Formula, Space group, Method, Remark, Result
1L-magnesium chloride/1L-molybdenum trioxide, -, r2SCAN+rVV10 with HSE06 band edges, -, electron barrier from MoO3 into MgCl2 4.83 eV
nickel(II) sulfide (02-21)/indium phosphide (110) interface, -, r2SCAN+rVV10 with HSE06 band edges, this method failed a lab check: a barrier's change between two metals on one substrate, n-type barrier height 0.612 eV; p-type barrier height 0.770 eV
junction between β-AlIn0.5Ga0.5O3 and β-Al0.75Ga1.25O3 on a (001) β-Ga2O3 substrate, -, a dielectric-dependent hybrid + spin-orbit coupling, this method failed a lab check: barrier for holes, hole barrier from β-AlIn0.5Ga0.5O3 into β-Al0.75Ga1.25O3 0.116 eV
1L-molybdenum ditelluride/1L-WSSe, -, r2SCAN+rVV10 with HSE06 band edges, -, electron barrier from WSSe into MoTe2 -0.375 eV
LaCu2(10-11)/indium phosphate (011) interface, -, r2SCAN+rVV10, this method failed a lab check: work of separation, W_sep 2.13 J/m2
potassium triselenide (110) on top of sodium lutetium sulfide (0001), -, r2SCAN+rVV10 with HSE06 band edges, -, hole barrier from K2Se3 into NaLuS2 -0.244 eV; electron barrier from NaLuS2 into K2Se3 -2.01 eV
Nb3Al2C(100)/tungsten carbide (10-10) interface, -, r2SCAN+rVV10, -, W_sep 3.96 J/m2; shortest nearest-neighbour distance across the interface 1.51 angstrom; ΔΦ (Nb3Al2C relative to WC) -1.40 eV
calcium fluoride (110) on top of Si3Ge(112) [diamond structure (110)], -, r2SCAN+rVV10 with HSE06 band edges, -, hole barrier from CaF2 into Si3Ge -6.83 eV; electron barrier from Si3Ge into CaF2 1.84 eV
cobalt distannide (110)/palladium(100) interface, -, r2SCAN+rVV10, -, W_sep 3.37 J/m2; shortest nearest-neighbour distance across the interface 2.60 angstrom; ΔΦ (CoSn2 relative to Pd) -0.564 eV
tantalum(110)/copper indium sulfide (101) interface, -, r2SCAN+rVV10, this method failed a lab check: work of separation, W_sep 3.19 J/m2
SrNi5P2, "Immm, #71", DFT-r2SCAN, -, volume per atom 13.6 A^3/atom
platinum diphosphide (110)/cuprous oxide (110) interface, -, r2SCAN+rVV10, -, W_sep 1.72 J/m2; shortest nearest-neighbour distance across the interface 2.18 angstrom; interfacial dipole 0.592 eV
"Nb2Se(100)/RbSmS2(10-14) interface, lattice match 2", -, r2SCAN+rVV10, this method failed a lab check: work of separation, W_sep 1.02 J/m2
barium sulfide (100)/InGaO3(10-12) interface, -, r2SCAN+rVV10, -, W_sep 0.771 J/m2; shortest nearest-neighbour distance across the interface 2.52 angstrom; interfacial dipole -1.69 eV
MnIr(112)/tantalum(V) nitride (001) interface, -, r2SCAN+rVV10, this method failed a lab check: work of separation, W_sep 2.78 J/m2
Ca4Sb2O(001)/lead telluride (100) interface, -, r2SCAN+rVV10, -, W_sep 0.935 J/m2; shortest nearest-neighbour distance across the interface 3.06 angstrom; interfacial dipole -0.800 eV
neodymium niobate (22-1)/barium tritelluride (100) interface, -, r2SCAN+rVV10, -, W_sep 0.916 J/m2; shortest nearest-neighbour distance across the interface 2.55 angstrom; interfacial dipole -0.849 eV
hexagonal copper aluminum oxide (11-20)/tantalum pentoxide (100) interface, -, r2SCAN+rVV10, -, W_sep 1.38 J/m2; shortest nearest-neighbour distance across the interface 1.79 angstrom; interfacial dipole -0.373 eV
Cu2GeTe3 (1 0 0) surface, "Imm2, #44", r2SCAN+rVV10, -, workfunction 5.01 eV
"zirconium monotelluride (10-11)/magnesium fluoride (101) interface, lattice match 2", -, r2SCAN+rVV10 with HSE06 band edges, this method failed a lab check: a barrier's change between two metals on one substrate, n-type barrier height 2.07 eV; p-type barrier height 7.56 eV
zinc cyanamide (110)/copper aluminum disulfide (101) interface, -, r2SCAN+rVV10, -, W_sep 1.42 J/m2; shortest nearest-neighbour distance across the interface 1.90 angstrom; interfacial dipole -0.858 eV
Fd-3m ZrMo2(100) on Pnma Sb2S3(100), -, r2SCAN+rVV10, -, shortest nearest-neighbour distance across the interface 2.38 angstrom; interfacial dipole -1.50 eV
hexagonal carbon(0001)/tetragonal barium titanate (100) interface, -, r2SCAN+rVV10 with HSE06 band edges, this method failed a lab check: a barrier's change between two metals on one substrate, n-type barrier height 2.61 eV; p-type barrier height 0.673 eV
Fm-3m Ag(111) on R-3 NiTiO3(0001), -, r2SCAN+rVV10, this method failed a lab check: work of separation, W_sep 1.12 J/m2